Calculated properties

Hf$_{3}$NbFe$_{2}$ in P4/mmm, No. 123
functional: r2SCAN
highest spin moment in any atom-centred sphere: 1.24 μB

Ba$_{3}$PdSn$_{3}$ in C2/m, No. 12
functional: r2SCAN
(ρλ)_max (worst transport axis): 235 ×10⁻¹⁶ Ω m²

UPt3Cs2Se6 in Fmmm
functional: r²SCAN+rVV10
electron effective mass along a: 1.0 mₑ
effective electron mass in the c direction: 1.6 mₑ
effective mass of electrons along the crystallographic b axis: 19 mₑ

Co$_{2}$NpBr$_{8}$ in C2/m, No. 12
functional: r²SCAN+U+rVV10
electron effective mass at 8° from the a axis: 13 mₑ
electron effective mass in a direction tilted 8 degrees from the perpendicular to the ab plane: 18 mₑ
effective mass of electrons along the crystallographic b axis: 34 mₑ